DFT (r2SCAN) predicts that the (110) surface plane of orthorhombic Cd₂SSe₂Zn in Cmc2₁ (6.2 Å thick film) has a CBM depth below vacuum of 3.70 eV.